Computed values

gaseous CH2NH2, name: aminomethyl radical by ωB97X-D3(BJ) → ZPVE 1.371 eV, ω_min (harmonic) 446 cm⁻¹, highest ν_harm 3682 cm⁻¹
reaction BCl(OH₂)⁺(g) → BCl⁺(g) + H₂O(g) by ωB97M-V//ωB97X-D3(BJ) (remark: not checked against measurements) → energy of dissociation at 0 K 2.65 eV
polar orthorhombic (Pca21) ZrO₂ with Sr on 3.12% of the cation sites and compensating vacancies on 1.56% of the O sites, (111) film at +1% biaxial strain, one quasi-random Zr31SrO63 cell, single domain, axis 1 the long one and 3 along the polarization as counted from fluorite by GGA-PBEsol (remark: not checked against measurements) → stiffness coefficient C11 319 GPa, stiffness coefficient C22 347 GPa, stiffness coefficient C33 347 GPa, stiffness coefficient C23 115 GPa, stiffness coefficient C13 99 GPa, stiffness coefficient C12 125 GPa
isolated slab with 6 metal-atom layers built from bulk ferroelectric Pca21 Hf₀.₅Zr₀.₅O₂ in the (001) orientation, polar axis c, Hf and Zr in alternate planes, 1×2 cell, with 2 × (OH⁻ added on the positive face and H⁺ added on the negative face), doped with 1 Ge for Hf per 53 Å² cell, dopants in the outermost cation layer at the polarization's positive face by LDA on r2SCAN+rVV10 geometries (remark: not checked against measurements; sensitive to the arrangement of H) → change in vacuum-level discontinuity on dopant incorporation (surface with positive polarization charge minus surface with negative polarization charge) -0.04 eV
amorphous Hf₂Si (a-Hf₂Si), melt-quenched by GGA-PBEsol (remark: not fully relaxed; a learned potential made the glass) → minimum Si–Si pair distance r_min 2.27 Å, shortest d(Si–Hf) 2.50 Å, minimum Hf–Hf pair distance r_min 2.70 Å
near-interface oxygen vacancy in a-Al₂O₃/a-InGaZn₄O₇, 2.1 Å into the amorphous Al2O3 from interface 2, total charge +2, reaction: H in the O vacancy + H on a nearby anion → the vacancy + H2 by HSE06 + transition-state theory with a kT/h prefactor (remark: one path at one site in one model; the products have a lower arrangement; not checked against measurements) → log10 of the reverse-reaction rate per second with zero-point vibrational energy correction, 125 °C 9.7, log10 of the reverse-reaction rate per second with zero-point vibrational energy correction, 400 °C 11.2
the gas-phase dissociative electron attachment e⁻ + HfF4(OH2) → HfF4⁻ + H2O by r2SCAN-D4//ωB97X-D3(BJ) (remark: not checked against measurements) → thermodynamic threshold (T = 0 K) 0.31 eV
orthorhombic titanium disilicide (TiSi₂) (space group Fddd), substrate-free layer, 1.85 nm thick, parallel to the (010) plane, with a the shortest axis and c the longest, 27 atomic layers, both faces Si-terminated and cut 0.72 Å above the next Ti layer, 300 K, current along [10-1] by RPBE on rescaled r2SCAN geometries (remark: not checked against measurements) → ballistic conductance per unit width for a Fermi level shift of -0.2 eV 11.2 G₀/nm, ballistic conductance per unit width for a Fermi level shift of -0.1 eV 10.9 G₀/nm, ballistic conductance per unit width for a Fermi level shift of +0.1 eV 9.79 G₀/nm, ballistic conductance per unit width for a Fermi level shift of +0.2 eV 9.46 G₀/nm
wurtzite Al0.75Sc0.25N with Y on 2.08% of the cation sites, stress-free, one quasi-random Al35Sc12YN48 cell, single domain by DFT-LDA (remark: not checked against measurements) → stiffness coefficient C11 318 GPa, stiffness coefficient C12 153 GPa, stiffness coefficient C13 136 GPa, stiffness coefficient C33 228 GPa, stiffness coefficient C44 99 GPa
lone Cu adatom at a B-type step edge on the Cu(111) surface by r2SCAN+rVV10 (remark: this method missed its lab check on metal adatoms) → E_ads(step foot) relative to the gas-phase atom (negative = exothermic) -3.869 eV
Mg–Lu pair (neutral atoms, isolated), lowest electronic state found by scalar-relativistic r2SCAN → ΔE from the lowest to the next-lowest electronic configuration found at R = 0.7 Å 0.03 eV, ΔE from the lowest to the next-lowest electronic configuration found at R = 0.8 Å 0.41 eV, ΔE from the lowest to the next-lowest electronic configuration found at R = 0.9 Å 0.22 eV, ΔE from the lowest to the next-lowest electronic configuration found at R = 1 Å 0.31 eV, ΔE from the lowest to the next-lowest electronic configuration found at R = 1.1 Å 0.04 eV, ΔE from the lowest to the next-lowest electronic configuration found at R = 1.2 Å 0.54 eV
clean (0001) surface of ruthenium, reaction Hf(NMe2)4 → C8H23HfN4* + H* (by C-H scission; Hf(NMe2)4 = tetrakis(dimethylamido)hafnium) at a full inhibitor layer of 1,3-dimethylimidazol-2-ylidene (bound by IMe → C5H7N2* + ½ H2; 3.8 per nm²), less one molecule per cell,, 1.57 nm² cell, gas at 10 Pa by transition-state theory on rev-vdW-DF2//r2SCAN+rVV10 (remark: not checked against measurements; assumes that the H is carried off; with estimated vibrations) → log₁₀ of the net reaction rate per surface site (s⁻¹) at 150 °C, side reactions ignored -11.5, log₁₀ of the net reaction rate per surface site (s⁻¹) at 250 °C, side reactions ignored -10.6, log₁₀ of the net reaction rate per surface site (s⁻¹) at 350 °C, side reactions ignored -10.0
polar orthorhombic (Pca21) ZrO₂ with Cr on 18.8% of the cation sites and compensating vacancies on 4.69% of the O sites, stress-free, one quasi-random Zr26Cr6O61 cell, single domain, axis 1 the long one and 3 along the polarization as counted from fluorite by HSE (remark: not checked against measurements; the polar phase is strongly distorted) → piezoelectric tensor component e33 -1.59 C m⁻², piezoelectric tensor component e31 -0.85 C m⁻², piezoelectric tensor component e32 -0.79 C m⁻², piezoelectric tensor component e15 -0.08 C m⁻², piezoelectric tensor component e24 0.43 C m⁻²
clean (110) surface of tungsten, reaction [C2H3O2]* + Mo(MeCp)(CO)2(NO) → [C2H3O2]Mo(MeCp)(CO)(NO)* + CO (Mo(MeCp)(CO)2(NO) = dicarbonyl(methylcyclopentadienyl)(nitrosyl)molybdenum) at a full inhibitor layer of acetic acid (bound by AcOH → C2H3O2* + ½ H2; 7.4 per nm²), less one molecule per cell,, 1.48 nm² cell, gas at 10 Pa by transition-state theory on r2SCAN+rVV10 (remark: not checked against measurements; an unconfirmed saddle; with estimated vibrations) → log10(ν / s⁻¹) of the reaction out of the adsorbed state at 250 °C 8.9, log10[k(250 °C)/s⁻¹] for the adsorbed precursor state reacting -12.2
gaseous ScCl2 by ωB97M-V//ωB97X-D3(BJ) → multiplicity of the most stable spin state 2
Si(100)-(2×1):H, one H per surface dimer atom, reaction Si-H* + MoOCl4 → Si-MoOCl3* + HCl (ligand exchange on a hydrogen-ended surface), 1.18 nm² cell by r2SCAN+rVV10 → ZPE(TS) − ZPE(separated reactants) -0.07 eV, change in the reaction energy on including ZPE, for separated reactants going to separated products -0.05 eV
amorphous Al2O3 with 7.2 OH per nm², reaction O-H* + MoCl5 → O-MoCl4* + HCl at a full inhibitor layer of CF3C2H4SH (bound by CF3C2H4SH + OH* → C3H4SF3* + H2O; 2.7 per nm²), less one molecule per cell,, 1.11 nm² cell, gas at 10 Pa by transition-state theory on HSE06-D3(BJ)//r2SCAN+rVV10 (remark: not checked against measurements; an unconfirmed saddle; its electronic state is in doubt; one patch of a glass that a learned potential made; the slab has a lower form; with estimated vibrations) → log₁₀ of the net reaction rate per surface site (s⁻¹) at 250 °C, side reactions ignored -2.1, log₁₀ of the net reaction rate per surface site (s⁻¹) at 400 °C, side reactions ignored 0.4, log₁₀ of the net reaction rate per surface site (s⁻¹) at 550 °C, side reactions ignored -0.1
amorphous In-Ga-Zn-O (In:Ga:Zn = 1:1:2), O atom (bonded to 1 In, 1 Ga and 2 Zn; 2.65 Å from the defect) at an O vacancy holding one H (charge -1; as H on metal; the missing O was bonded to 1 In, 1 Ga and 2 Zn; nearest metals In at 1.7 Å, In at 2.1 Å, Zn at 2.2 Å, Ga at 2.7 Å and Zn at 3.2 Å) by r²SCAN (remark: such values missed their lab check; a learned potential made the glass; metals trap two of the electrons, and in HSE06 such forms are almost never as stable as charge +1; includes a lasting rearrangement of the glass) → ¹⁷O C_Q 3.23 MHz, EFG asymmetry parameter η 0.43
4H-SiC slab with SiO₂-covered polar surfaces, O atom (bonded to 1 C at 1.45 Å and 1 Si at 1.62 Å with an angle of 126°; 0.6 Å into the amorphous SiO2 from the interface at the C face (000-1) of 4H-SiC) in a stack by HSE (remark: one small model of the interface) → ground-state O partial charge from intrinsic atomic orbitals -0.67 e
H interstitial in amorphous Ga-Zn-O (Ga:Zn = 2:1), 168-atom sample no. 7 by HSE06 (relaxed in HSE06) (remark: a learned potential made the glass; the activation energy is too high, to judge by measurements) → percolation barrier for migration, referenced to the deepest site, charge +1 1.29 eV
reaction Ta((CH3)3CN)(N(CH3)2)(NH2)* → Ta((CH3)3CN)(N(CH3)2)(NH)* + H* on N-terminated ε-TaN(10-11) by rev-vdW-DF2 (remark: this method puts whole depositions too far uphill) → reaction energy for separately adsorbed reactants and products -1.01 eV
F⁻ + Nb channel in DEA to gaseous NbF by r2SCAN-D4//ωB97X-D3(BJ) (remark: not checked against measurements) → thermodynamic threshold (T = 0 K) 2.55 eV
gas-phase DEA reaction SiFBrI + e⁻ → SiBrI⁻ + F by r2SCAN-D4//ωB97X-D3(BJ) (remark: not checked against measurements) → thermodynamic threshold (T = 0 K) 3.14 eV
gaseous Ir(EtCp)⁺, doublet, cation of: (ethylcyclopentadienyl)iridium by ωB97X-D3(BJ) → Ir Hirshfeld charge 0.44 e, Hirshfeld fragment charge q(EtCp) 0.56 e, Hirshfeld atomic spin population of iridium 0.76, Hirshfeld spin population on the ethylcyclopentadienyl ligand 0.24